Calculated properties

HfPd6Ge (Cmmm) | r2SCAN | spectral reflectance R(λ) at 450 nm: 60 % | spectral reflectance R(λ) at 550 nm: 56 % | spectral reflectance R(λ) at 633 nm: 57 % | spectral reflectance R(λ) at 650 nm: 57 %
La$_2$MgAl (P4/mmm, No. 123) | r2SCAN | spectral reflectance R(λ) at 450 nm: 58 % | spectral reflectance R(λ) at 550 nm: 62 % | spectral reflectance R(λ) at 633 nm: 59 % | spectral reflectance R(λ) at 650 nm: 59 %